First-principles data

The reaction NH3(g) → N(surface) + 3/2 H2(g) on initially bare Ir(111), after adsorbing 7.9 N per nm² (0.76 nm² cell) was studied in rev-vdW-DF2//r2SCAN+rVV10 (remark: r2SCAN+rVV10 missed its lab check), where its average reaction energy from zero to this coverage equals 1.02 eV.
The reaction H(g) → H(surface) on initially bare Ni(100), after adsorbing 1.0 H per nm² (0.96 nm² cell) was studied in r2SCAN+rVV10 (remark: this method missed its lab check), where its average reaction energy from zero to this coverage equals -2.95 eV.
Within RPBE//r2SCAN+rVV10, the reaction 1/2 H2(g) → H(surface) on initially bare Ru(0001), after adsorbing 23.8 H per nm² (0.76 nm² cell) (remark: r2SCAN+rVV10 missed its lab check) is found to have an average reaction energy from zero to this coverage of -0.11 eV and a mean differential reaction energy over the coverage step from 15.9 per nm² to this coverage of 0.48 eV.
Within HSE06//r2SCAN+rVV10, the reaction O(surface) + 2 HCl(g) → 2 Cl(surface) + H2O(g) on rearranged bare β-Ga2O3(010) after 2-for-1 replacement of oxygen by chlorine (5.1 O replaced per nm²) (cell area 1.37 nm²) (remark: not checked against measurements; a rebuilt layer, which a real surface needn't reach) is found to have an average reaction energy from zero to this coverage of -1.65 eV and a mean differential reaction energy over the coverage step from 2.9 per nm² to this coverage of -1.03 eV.
Within rev-vdW-DF2//r2SCAN+rVV10, the reaction O(surface) + 2 HF(g) → 2 F(surface) + H2O(g) on surface obtained from the bare (111) face of bixbyite-structured In2O3 by exchanging 10.1 O per nm² for 2 F apiece (cell area 1.78 nm²) (remark: not checked against measurements; a rebuilt layer, which a real surface needn't reach) is found to have an average reaction energy from zero to this coverage of -1.18 eV and a mean differential reaction energy over the coverage step from 6.8 per nm² to this coverage of -0.85 eV.
The reaction N(g) → N(surface) on N-adsorbed Mo(100) (θ = 15.2 N/nm², initially adsorbate-free surface) (cell area 0.79 nm²) was studied in r2SCAN+rVV10 (remark: this method missed its lab check; a rebuilt layer, which a real surface needn't reach; r2SCAN+rVV10's magnetism here may be an artefact), where its average reaction energy from zero to this coverage equals -6.39 eV.
The reaction N(surface) + 3/2 F2(g) → 3 F(surface) + 1/2 N2(g) on AlN(10-10), with one F on each top Al and one H on each top N, after replacing 4.3 N per nm² by 3 F each (cell area 0.93 nm²) was studied in RPBE//r2SCAN+rVV10 (remark: not checked against measurements; a rebuilt layer, which a real surface needn't reach), where its average reaction energy from zero to this coverage equals -9.42 eV.
The reaction NH2(surface) + 1/2 F2(g) → F(surface) + 1/2 N2(g) + H2(g) on (0001) surface of β-Si3N4 bearing 6.0 NH2 and 6.0 NH per nm², after 0.7 NH2 per nm² were replaced by F (cell area 1.50 nm²) was studied in HSE06//r2SCAN+rVV10 (remark: not checked against measurements), where its average reaction energy from zero to this coverage equals -2.85 eV.
The reaction 1/2 Br2(g) → Br(surface) on NiAl(110) slab, initially bare, with Br surface coverage of 13.0 atoms per square nanometre (cell area 0.92 nm²) was studied in r2SCAN+rVV10 (remark: this method missed its lab check; a rebuilt layer, which a real surface needn't reach), where its average reaction energy from zero to this coverage equals -1.64 eV and its mean differential reaction energy over the coverage step from 8.7 per nm² to this coverage equals -1.13 eV.
The reaction HCl(g) → Cl(surface) + 1/2 H2(g) on initially bare Cu(110), after adsorbing 11.2 Cl per nm² (0.72 nm² cell) was studied in r2SCAN+rVV10 (remark: this method missed its lab check; a rebuilt layer, which a real surface needn't reach), where its average reaction energy from zero to this coverage equals -1.03 eV.
The reaction HF(g) → HF(surface, split or whole) on fluorinated wurtzite-type ZnO(10-10) (restructured, F-bearing) after a surface HF uptake of 6.0 molecules/nm² (cell area 1.34 nm²) was studied in rev-vdW-DF2//r2SCAN+rVV10 (remark: not checked against measurements; a rebuilt layer, which a real surface needn't reach), where its average reaction energy from zero to this coverage equals -1.12 eV and its mean differential reaction energy over the coverage step from 4.5 per nm² to this coverage equals -1.62 eV.
The reaction O(surface) + Cl2(g) → 2 Cl(surface) + 1/2 O2(g) on rearranged form of bare monoclinic HfO2(001), after replacing 2.8 O per nm² by 2 Cl each (1.05 nm² cell) was studied in rev-vdW-DF2//r2SCAN+rVV10 (remark: not checked against measurements; a rebuilt layer, which a real surface needn't reach), where its average reaction energy from zero to this coverage equals -1.03 eV.